Computed values

At the HSE06 level, Y$_6$Zn$_4$AlGa (C2/m) shows a volume of 23.1 Å³/atom.
At the PBEsol level, SnPbGe$_2$ (Pmc2$_1$) shows a volume of 30.0 Å³/atom.
At the r2SCAN level, K$_2$BeGeTe$_4$ (I$\bar{4}$) ((001) in-plane biaxial strain of +2%) shows a volume of 34.3 Å³/atom.
At the r2SCAN+SOC level, ScRuGa (Cmcm) shows a volume of 16.7 Å³/atom.